Compound, Symmetry, Method, Result
SrB12H12, P31c, DFT (r2SCAN), per-axis rms displacement of Sr atoms from equilibrium at 298 K 0.123 angstrom; per-axis rms displacement of B atoms from equilibrium at 298 K 0.122 angstrom; per-axis rms displacement of H atoms from equilibrium at 298 K 0.181 angstrom
Yb₄OCl₆, P6₃mc, DFT (r2SCAN), per-axis rms displacement of Yb atoms from equilibrium at 298 K 0.122 angstrom; per-axis rms displacement of O atoms from equilibrium at 298 K 0.101 angstrom; per-axis rms displacement of Cl atoms from equilibrium at 298 K 0.126 angstrom
Gd₃CdAlS₇, P6₃, DFT (r2SCAN), per-axis rms displacement of Gd atoms from equilibrium at 298 K 0.095 angstrom; per-axis rms displacement of Cd atoms from equilibrium at 298 K 0.099 angstrom; per-axis rms displacement of Al atoms from equilibrium at 298 K 0.090 angstrom; per-axis rms displacement of S atoms from equilibrium at 298 K 0.092 angstrom
ordered Hg₀.₅Zn₀.₅Te, Pna2₁, r2SCAN+rVV10, per-axis rms displacement of Hg atoms from equilibrium at 298 K 0.176 angstrom; per-axis rms displacement of Zn atoms from equilibrium at 298 K 0.140 angstrom; per-axis rms displacement of Te atoms from equilibrium at 298 K 0.127 angstrom
SrGaAlS4, P4/nbm, DFT (r2SCAN), per-axis rms displacement of Sr atoms from equilibrium at 298 K 0.115 angstrom; per-axis rms displacement of Ga atoms from equilibrium at 298 K 0.099 angstrom; per-axis rms displacement of Al atoms from equilibrium at 298 K 0.096 angstrom; per-axis rms displacement of S atoms from equilibrium at 298 K 0.102 angstrom
CuAuS4, P2/c, DFT (r2SCAN), per-axis rms displacement of Cu atoms from equilibrium at 298 K 0.115 angstrom; per-axis rms displacement of Au atoms from equilibrium at 298 K 0.086 angstrom; per-axis rms displacement of S atoms from equilibrium at 298 K 0.095 angstrom
Sr₂Zn₂O₂SeS, P3m1, DFT (r2SCAN), per-axis rms displacement of Sr atoms from equilibrium at 298 K 0.097 angstrom; per-axis rms displacement of Zn atoms from equilibrium at 298 K 0.104 angstrom; per-axis rms displacement of O atoms from equilibrium at 298 K 0.097 angstrom; per-axis rms displacement of Se atoms from equilibrium at 298 K 0.094 angstrom; per-axis rms displacement of S atoms from equilibrium at 298 K 0.093 angstrom
TiCuSn, P6₃mc, DFT (r2SCAN), per-axis rms displacement of Ti atoms from equilibrium at 298 K 0.079 angstrom; per-axis rms displacement of Cu atoms from equilibrium at 298 K 0.103 angstrom; per-axis rms displacement of Sn atoms from equilibrium at 298 K 0.080 angstrom
Li₂MnSnS₄, Pna2₁, DFT (r2SCAN), per-axis rms displacement of Li atoms from equilibrium at 298 K 0.149 angstrom; per-axis rms displacement of Mn atoms from equilibrium at 298 K 0.123 angstrom; per-axis rms displacement of Sn atoms from equilibrium at 298 K 0.108 angstrom; per-axis rms displacement of S atoms from equilibrium at 298 K 0.119 angstrom
Sr₂CrN₃, P1̄, DFT (r2SCAN), per-axis rms displacement of Sr atoms from equilibrium at 298 K 0.085 angstrom; per-axis rms displacement of Cr atoms from equilibrium at 298 K 0.064 angstrom; per-axis rms displacement of N atoms from equilibrium at 298 K 0.091 angstrom
Rb₄Fe₂O₅, C2/c, r2SCAN+U, per-axis rms displacement of Rb atoms from equilibrium at 298 K 0.143 angstrom; per-axis rms displacement of Fe atoms from equilibrium at 298 K 0.105 angstrom; per-axis rms displacement of O atoms from equilibrium at 298 K 0.141 angstrom
LaRh(BO₃)₂, R3̄, DFT (r2SCAN), per-axis rms displacement of La atoms from equilibrium at 298 K 0.087 angstrom; per-axis rms displacement of Rh atoms from equilibrium at 298 K 0.064 angstrom; per-axis rms displacement of B atoms from equilibrium at 298 K 0.078 angstrom; per-axis rms displacement of O atoms from equilibrium at 298 K 0.096 angstrom